First-principles data

Compound  Symmetry  System  Functional  Remark  Result
beta-Ga2O3 (010) (clean surface)  -  surface Ga atom (bonded to 5 O; 1.7 Å below the adsorbate-free surface's top heavy atom) beside reacted B2H6 (split into B2H5 (on O) and H (on Ga)), θ = 0.73 nm⁻²  PBEsol ΔSCF on r2SCAN+rVV10 geometries  its lab check passed, but had no case like this; the surface is metastable, as it has a lower form; its calibration, in a metal, may not carry over; other products may be lower  binding energy E_b of the gallium 2p3/2 level with respect to the vacuum level of the surface without adsorbates (calibrated to one measured line) 1122.96 eV
Ru2Al3  I4/mmm  Re migration by the vacancy mechanism, on Al's site, paired with a vacancy of Al  r²SCAN  this method missed its lab check  activation energy for diffusion with a frozen-in vacancy concentration 0.91 eV
amorphous In-Zn oxide (In:Zn = 1:5)  -  O atom (bonded to 1 In and 3 Zn; 2.87 Å from the defect) at two interstitial H from a split H2 (charge 0; as one H on metal and a hydroxyl; the metals nearest to either H are Zn at 1.7 Å, Zn at 1.7 Å, Zn at 2.3 Å, Zn at 2.4 Å and Zn at 2.6 Å)  r²SCAN  such values missed their lab check; a learned potential made the glass  ¹⁷O C_Q 2.19 MHz; η (EFG) 0.85
TiSi2  Cmcm  Au on Si's site, the lowest of the inequivalent sites  RPBE on r2SCAN geometries  not checked against measurements  Au impurity formation energy, referenced to bulk Au and bulk Si 0.18 eV
bare Si0.5Ge0.5(100), with buckled dimers (p(2×2))  -  etch step CH2F2(g) → CH2F (on 1 Ge) + F (on 1 Si) (CH2F2 breaking its C-F bond), 1.22 nm² cell  r2SCAN+rVV10  one random arrangement of the alloy  difference in outward supercell dipole between the transition state and the starting surface (TS minus surface) 0.17 e Å; TS Hirshfeld charge (reacting Ge atom) -0.06 e; TS Hirshfeld charge (reacting Si atom) 0.11 e; TS Hirshfeld charge (reacting C atom) 0.17 e; TS Hirshfeld charge (reacting F atom) -0.09 e; Δμ_z per cell (surface with adsorbed products − initial surface, z pointing out of the surface) -0.11 e Å
RuTi  Pm-3m, #221  carbon in an interstitial position, energetically preferred site, surrounded by 2 Ru and 4 Ti, C chemical potential from diamond  PBEsol on rescaled r2SCAN geometries  not checked against measurements  dissolution energy neglecting zero-point vibrations 1.46 eV
otherwise H-terminated Si(001)-2×1  -  band of the Ge-N stretch of NH2 bonded to Ge (mixed with the wag of NH2 bonded to Ge; one mode per cell) at the reacting site after the step NH3(g) → NH2* + H* (at the two atoms of one dimer (bare Ge and bare Ge)), A_cell = 2.4 nm²  r2SCAN+rVV10  not checked against measurements; the product may have lower forms  out-of-plane IR intensity per cell 0.4 km/mol
As substituting for Si at the coincidence interface of Si-terminated CoSi2(111) with N-terminated wurtzite AlN(000-1)  -  one solute atom per 1.10 nm², matched at 9:13 surface cells, rotated by 13.9°, AlN strained by 0.7% and 0.7%  RPBE  not checked against measurements; an idealized interface, with no sites tried inside the AlN  lowest segregation energy, referenced to a substitutional site in bulk CoSi2 (negative values favour segregation) -0.50 eV
a-Al2O3 with 7.2 OH/nm²  -  etch step *Al + *OH + HI(g) → *Al-I + H2O(g) (HI turning OH into H2O), A = 1.11 nm² per surface cell  RPBE//r2SCAN+rVV10  not checked against measurements; a better way to the gas may need less; one patch of a glass that a learned potential made; other bonds change too; the surface is metastable, as it has a lower form  E_des(product) 0.07 eV
monoclinic hafnium oxide  P21/c, #14  hafnium-site boron, charge state +3, off-site B (interstitial–vacancy-like), free-carrier scattering neglected, defect concentration 1×10²⁰ cm⁻³, directionally averaged  r2SCAN + T-matrix and Boltzmann transport  this method missed its lab check on dopants that give free carriers; the defect's scattering is probably a little low; the host's anharmonic force constants fit less well than usual  lattice thermal conductivity reduction at 300 K 31 %; additional thermal resistivity at 300 K 34 m K/kW
HZO  Pc, #7  scandium–vacancy complex (Sc_Hf–V_O), ordered alloy, ground-state structure in each charge state  DD-r2SCAN  its two charges lie on unlike sites or axes; not checked against measurements  E(−1/0) - E_VBM 4.70 eV; pressure coefficient of the (0/-1) charge transition level with respect to the valence band edge -5 meV/GPa; pressure coefficient of E_C − ε(0/-1) 18 meV/GPa
Cl in a subsurface interstitial site of stepped Ru(10-15)  -  1.0 Cl atoms/nm², lowest-energy site 2.15–4.3 Å below the surface  rev-vdW-DF2  metastable, as a structure with a displaced host atom lies over 1 eV lower  maximum host-atom displacement Δr_max 0.90 Å; host-lattice strain energy 4.77 eV
positively charged hydrogen interstitial bound to N at the 180° domain wall on the (21-30) plane of wurtzite AlN  -  IDB*-type boundary kinked every 2½ cells, advancing by displacement of its kinks, defect in the +1 charge state, 123 Å² of wall per defect  r2SCAN+rVV10  not checked against measurements; uncorrected for its images' field, which can attract the wall  defect binding energy at the domain wall, where positive values favour binding 0.553 eV; absolute domain-to-domain energy difference of the defect 0.000 eV
B at the Σ19 (116)[1-10] symmetric tilt grain boundary in bcc W  -  one solute atom per 0.62 nm²  RPBE  only its sign in r2SCAN was checked against measurements  ΔW_sep per solute atom (Rice-Wang), solute at the most stable site of either fracture surface, negative for embrittlement 0.09 eV
non-crystalline In-Zn oxide of metal composition In:Zn = 1:1  -  O atom (bonded to 2 In and 2 Zn; 2.86 Å from the defect) at an O vacancy holding two H (charge +2; as one H on metal and a hydroxyl; the missing O was bonded to 3 In and 1 Zn; nearest metals Zn at 1.8 Å, In at 2.2 Å, In at 2.3 Å, In at 2.8 Å and In at 3.0 Å)  HSE06 on r2SCAN geometries  such values missed their lab check; a learned potential made the glass  ¹⁷O C_Q 1.83 MHz
α-quartz SiO2(0001) with 9.7 geminal silanols per nm², after 6.3 exchanges per nm² of OH for F  -  one impact of a neutral 50 eV Ar atom, incident along the normal, aimed at a point 0.1 Å from the highest Si atom, on a line that passes 1.10 Å from F 0.1 Å above the top and 1.50 Å from O 0.4 Å below the top, slab at 0 K, depths below the host's highest atom, negative above it  r2SCAN molecular dynamics  one trajectory, not a mean  E_kin,slab(t = 27.9 fs) 31.45 eV; E_kin,slab(t = 47 fs) 24.58 eV; E_kin,slab(t = 68 fs) 16.96 eV; E_kin,slab(t = 92 fs) 17.29 eV; E_kin,slab(t = 141.5 fs) 16.37 eV; E_kin,slab(t = 165.5 fs) 14.13 eV
(0001)-oriented beta-Si3N4 with surface concentrations of 6.0 NH2/nm2 and 6.0 NH/nm2  -  reaction N-H* + GeH4 → N-GeH3* + H2 (first ligand exchange), lateral cell size 1.50 nm²  transition-state theory on r2SCAN+rVV10  this method missed its lab check on barriers  log10 k for the surface reaction of the adsorbed reactant (k in s⁻¹, 300 °C) -4.4; log10 k for the surface reaction of the adsorbed reactant (k in s⁻¹, 400 °C) -2.1
reaction RhCp(CO)2* + O* → Rh(CO)2* + cyclo[CH(O)CHCHCHCH]* on Rh(211)  -  -  harmonic transition-state theory on optB88-vdW//rev-vdW-DF2  the same calculation in rev-vdW-DF2 missed its lab check on barriers; a bond is so stretched that an adsorbate may be little more than its pieces; the barrier may be far too high, as the path may not begin at the reactant's lowest pose  log10 k_fwd (s⁻¹ per site, unit coverages) at 200 °C -6.0; log10 k_fwd (s⁻¹ per site, unit coverages) at 300 °C -2.7; log10 k_fwd (s⁻¹ per site, unit coverages) at 400 °C -0.4
reaction Ti(HCl)CpNCl* → TiCpNCl* + HCl* on N/Ti-terminated TiN(100)  -  -  r2SCAN+rVV10//rev-vdW-DF2  the same calculation in rev-vdW-DF2 missed its lab check; no saddle was found on the path; a reactant or product has no intact minimum  ΔE_max of the proposed path vs. adsorbed reactant 0.27 eV
amorphous InGaZnO4 with 6.9 OH per nm²  -  band of the rock of SiH2 bonded to two O (mixed with the skeletal bend at SiH2 bonded to two O; one mode per cell) at the reacting site after the step O-SiH2(NEt2)* + H2O → O-SiH2(OH)* + HNEt2 (earlier: SiH2(NEt2)2 binds at O-H and loses NEt2 as HNEt2), 1.2 nm² cell  GGA-PBEsol  not checked against measurements; one small patch, and a learned potential made the glass; the product may have lower forms; rough, from few k-points  absolute IR intensity A per cell (E ∥ surface, both directions summed) 13 km/mol
gaseous Al(CH2SiMe3)Cl2  -  name: dichloro(trimethylsilylmethyl)aluminium  CCSD(T)//ωB97X-D3(BJ)  not checked against measurements  adiabatic ionization potential with rearrangement of the cation 9.12 eV; adiabatic electron affinity (EA_a) 0.94 eV; vertical detachment energy of the anion 2.01 eV
third transition state in the aqueous cleavage of the Si-O bond of Si(OH)2-O in the ring Si(OH)2O(SiH2O)2 (a cluster model of strained SiO2) by H3PO4 with H3O⁺  -  3 further explicit waters, etchant at 1 mol/L, its parts already together, associative path; at this point: Si-O breaks and 2 H transfers  B3LYP-D4/C-PCM  -  distance between the central Si and the leaving O 1.897 Å; magnitude of the imaginary frequency ν‡ 588 1/cm
N-decorated regular Ge-Ge bond near the GeO2/Ge(001) interface  -  distance from interface 1 into the Ge: 1.1 Å  TASK  one site in one model; a metastable level in HSE06; a nearby site is lower; a lower state of another sort isn't counted; the same calculation in HSE06 missed its lab check  ε(0/-1) − E_VBM, Ge 0.23 eV
amorphous 1:3:6 indium-gallium-zinc oxide  -  Zn atom (bonded to 4 O at 1.93 to 2.02 Å), quenched structure 6, no defects  LAK on r2SCAN geometries  such values missed their lab check; a learned potential made the glass; the sign means little, as η is near 1  C_Q(⁶⁷Zn) 15.6 MHz
CHCCHCHCCH2C* + O* → CCH2CCHCHCC* + OH* step on the (100) surface of Ir  -  -  optB88-vdW//rev-vdW-DF2  the same calculation in rev-vdW-DF2 missed its lab check  barrier height from the separately adsorbed reactants 1.45 eV
polar orthorhombic (Pca21) ZrO2 with Sr on 3.12% of the cation sites and Ta on 6.25% of the cation sites  -  stress-free, one quasi-random Zr29Ta2SrO64 cell, uniform polarization reversal with the polar and spacer layers swapping roles  r2SCAN+rVV10  not checked against measurements  ferroelectric switching barrier 38.4 meV per formula unit; energy difference between the reversed and initial states at fixed dopant positions 0.2 meV per formula unit; P_s along c (ΔP/2) 53.5 μC/cm2
amorphous 1:4:1 indium-gallium-zinc oxide  -  O atom (neighbours Ga at 1.82 Å (which has 4 O), Zn at 2.00 Å (4 O), In at 2.18 Å (6 O)), melt-quench model no. 5, without defects, 1 eV smearing, energy calibration from the experimental ZnO peak position  LAK with a full core hole on r2SCAN geometries  such values missed their lab check; a learned potential made the glass  O K-edge absorption onset at a cross section of 0.25 Mb 531.96 eV; intensity-weighted mean energy of the O K-edge absorption (528–548 eV) 538.52 eV; X-ray absorption peak energy E_p (O K edge, 1st of 3 peaks) 534.3 eV; O K-edge XAS peak position (peak 2 of 3) 538.0 eV; photon energy at the 3rd of 3 O K-edge absorption maxima 544.8 eV
gaseous La(iPr-fmd)3  -  name: tris(N,N'-diisopropylformamidinato)lanthanum  ωB97M-V//ωB97X-D3(BJ)  -  N 2p character of the orbital vacated on vertical ionization 85 %; C 2p character of the orbital vacated on vertical ionization 8 %; r_rms (ionized orbital, vertical ionization) 1.9 Å
GaN(000-1):H  -  reaction SiH2(g) + H* → SiH3* (insertion in a surface bond) at a surface N atom, three-quarters of the surface atoms H-terminated, A = 1.05 nm² per cell  transition-state theory on HSE06-D3(BJ)//r2SCAN+rVV10  not checked against measurements  log10 k (s⁻¹) for barrier crossing from the adsorbed state, 700 °C -1.7; log10 k (s⁻¹) for barrier crossing from the adsorbed state, 900 °C 1.0; log10 k (s⁻¹) for barrier crossing from the adsorbed state, 1100 °C 3.0
Al(CH3CH(CH2)CH3)2(EtCp) adsorbate on the Al/Ru-terminated RuAl(110) surface  -  -  rev-vdW-DF2  this method missed its lab check; an adsorbate's ring lies on the surface, and has nearly left its metal; some starts fell apart, so it may be short-lived  adsorption energy E_ads (negative = bound) -3.56 eV; formation energy E_f with respect to solid aluminum and gaseous CH4 and H2 8.49 eV
PbTiO3 in its perovskite form  -  (111) film at 0% biaxial strain, space group Cm, pseudocubic axes a ≤ b ≤ c  GGA-PBEsol  not checked against measurements  lattice parameter a 3.934 Å; lattice parameter b 3.934 Å; unit cell parameter c 4.057 Å; V/f.u. 62.76 Å^3; mean angle subtended at a shared anion by adjacent octahedral cations 168.8 deg; max(abs(α − 90°), abs(β − 90°), abs(γ − 90°)) 1.7 deg
non-crystalline Ga-Zn oxide of metal composition Ga:Zn = 2:1  -  Ga atom (bonded to 4 O; 3.16 Å from the defect) at interstitial H (charge -1; as H on metal; nearest metals Zn at 1.7 Å, Ga at 1.7 Å, Ga at 3.2 Å, Ga at 3.3 Å and Ga at 3.4 Å)  LAK on r2SCAN geometries  such values missed their lab check; a learned potential made the glass; usually not the lowest form at this charge; includes a lasting rearrangement of the glass  quadrupole interaction constant C_Q of the ⁷¹Ga nucleus -11.3 MHz